NH adlayer on the Rh(111) surface, slab cell with a surface area of 1.01 nm² by optB88-vdW//rev-vdW-DF2 → E_form per adsorbate (mean, 15.9 nm⁻², reference states NH3(g), H2(g)) 0.95 eV
adlayer of CoCp on Al/Co-terminated CoAl(110), slab cell with a surface area of 1.6 nm² by RPBE//rev-vdW-DF2 (remark: not checked against measurements; may include the slab's own magnetism; the program warned about an electronic state) → mean energy of formation per adsorbate from Co(s), CH4(g) and H2(g) at 1.9 per nm² 6.11 eV, mean energy of formation per adsorbate from Co(s), CH4(g) and H2(g) at 3.8 per nm² 6.90 eV
an adlayer of CH on Ru(10-11), 0.93 nm² cell by optB88-vdW//rev-vdW-DF2 → E_form per adsorbate (mean, 1.1 nm⁻², reference states CH4(g), H2(g)) 0.05 eV, E_form per adsorbate (mean, 4.3 nm⁻², reference states CH4(g), H2(g)) 0.17 eV, E_form per adsorbate (mean, 7.6 nm⁻², reference states CH4(g), H2(g)) 0.40 eV, E_form per adsorbate (mean, 9.7 nm⁻², reference states CH4(g), H2(g)) 0.49 eV, E_form per adsorbate (mean, 11.9 nm⁻², reference states CH4(g), H2(g)) 0.63 eV, E_form per adsorbate (mean, 15.1 nm⁻², reference states CH4(g), H2(g)) 0.87 eV
layer of Pt adatoms on Si-terminated PtSi (011) (axes b < a < c), slab cell with a surface area of 1.58 nm² by optB88-vdW//rev-vdW-DF2 (remark: not checked against measurements) → ΔE_f per adsorbate at 0.6 nm^-2 vs. Pt(s), mean 0.49 eV
C5H4C2H5 adsorbate layer on the iridium (111) surface, slab cell with a surface area of 1.03 nm² by rev-vdW-DF2 (remark: not checked against measurements; a forced packing, past saturation) → E_form per adsorbate (mean, 3.9 nm⁻², reference states CH4(g), H2(g)) 5.96 eV
atomic I adlayer on Si/Ti-terminated Ti5Si3(0001), slab cell with a surface area of 1.44 nm² by optB88-vdW//rev-vdW-DF2 (remark: not checked against measurements) → adlayer formation energy per adsorbate at 2.1/nm², with gas-phase I2 as the reference state -2.94 eV
layer of I adatoms on the Si-terminated (111) surface of C54-phase TiSi2, slab cell with a surface area of 1.36 nm² by rev-vdW-DF2 (remark: not checked against measurements; the surface itself rearranges; at best metastable in rev-vdW-DF2) → adlayer formation energy per adsorbate at 8.8/nm², with gas-phase I2 as the reference state -0.91 eV
layer of adsorbed CN on aluminum-terminated Al3Ta (110), slab cell with a surface area of 1.4 nm² by RPBE//rev-vdW-DF2 (remark: not checked against measurements; the surface itself rearranges) → average formation energy per adsorbate at a coverage of 4.3 nm⁻², relative to gas-phase CH4, NH3 and H2 2.63 eV, average formation energy per adsorbate at a coverage of 5.7 nm⁻², relative to gas-phase CH4, NH3 and H2 2.64 eV
CH adlayer on the Pt(111) surface, slab cell with a surface area of 1.29 nm² by optB88-vdW//rev-vdW-DF2 (remark: lies above a mixture of thinner and denser layers in rev-vdW-DF2) → E_form per adsorbate (mean, 13.2 nm⁻², reference states CH4(g), H2(g)) 1.64 eV
an adlayer of atomic Cl on Si-terminated IrSi(011) (axes b < a < c), 1.57 nm² cell by optB88-vdW//rev-vdW-DF2 (remark: not checked against measurements) → adlayer formation energy per adsorbate at 10.2/nm², with gas-phase Cl2 as the reference state -1.79 eV
Cl adatom overlayer on Mo(321), slab cell with a surface area of 1.11 nm² by r2SCAN+rVV10//rev-vdW-DF2 (remark: a forced packing, past saturation) → adlayer formation energy per adsorbate at 16.2/nm², with gas-phase Cl2 as the reference state -1.87 eV
layer of atomic hydrogen adsorbed on the silicon-terminated (10-11) face of hexagonal MoSi2, slab cell with a surface area of 1.07 nm² by rev-vdW-DF2 (remark: not checked against measurements) → adlayer formation energy per adsorbate at 0.9/nm², with gas-phase H2 as the reference state -0.45 eV, adlayer formation energy per adsorbate at 3.7/nm², with gas-phase H2 as the reference state -0.39 eV, adlayer formation energy per adsorbate at 5.6/nm², with gas-phase H2 as the reference state -0.34 eV, adlayer formation energy per adsorbate at 11.2/nm², with gas-phase H2 as the reference state -0.27 eV, adlayer formation energy per adsorbate at 13.1/nm², with gas-phase H2 as the reference state -0.24 eV, adlayer formation energy per adsorbate at 15.0/nm², with gas-phase H2 as the reference state -0.23 eV
an adlayer of CH3C on Si-terminated CoSi2(111), 1.12 nm² cell by optB88-vdW//rev-vdW-DF2 (remark: not checked against measurements; the surface itself rearranges; lies above a mixture of thinner and denser layers in rev-vdW-DF2) → E_form per adsorbate (mean, 2.7 nm⁻², reference states CH4(g), H2(g)) 2.35 eV, E_form per adsorbate (mean, 4.5 nm⁻², reference states CH4(g), H2(g)) 2.32 eV
B adatom overlayer on Cu(111), slab cell with a surface area of 0.9 nm² by RPBE//rev-vdW-DF2 (remark: lies above a mixture of thinner and denser layers in rev-vdW-DF2) → E_form per adsorbate (mean, 4.4 nm⁻², reference states BH3(g), H2(g)) -0.04 eV, E_form per adsorbate (mean, 6.7 nm⁻², reference states BH3(g), H2(g)) -0.31 eV, E_form per adsorbate (mean, 8.9 nm⁻², reference states BH3(g), H2(g)) -0.37 eV, E_form per adsorbate (mean, 11.1 nm⁻², reference states BH3(g), H2(g)) -0.45 eV, E_form per adsorbate (mean, 13.3 nm⁻², reference states BH3(g), H2(g)) -0.55 eV, E_form per adsorbate (mean, 15.5 nm⁻², reference states BH3(g), H2(g)) -0.50 eV
NH2/θ-CuAl2(001), Al-terminated surface, slab cell with a surface area of 1.46 nm² by optB88-vdW//rev-vdW-DF2 (remark: not checked against measurements) → E_form per adsorbate (mean, 0.7 nm⁻², reference states NH3(g), H2(g)) -1.30 eV, E_form per adsorbate (mean, 2.7 nm⁻², reference states NH3(g), H2(g)) -1.21 eV, E_form per adsorbate (mean, 5.5 nm⁻², reference states NH3(g), H2(g)) -1.10 eV
an adlayer of NH on N/Ti-terminated TiN(100), 1.07 nm² cell by RPBE//rev-vdW-DF2 (remark: not checked against measurements) → E_form per adsorbate (mean, 0.9 nm⁻², reference states NH3(g), H2(g)) 0.79 eV, E_form per adsorbate (mean, 3.7 nm⁻², reference states NH3(g), H2(g)) 0.91 eV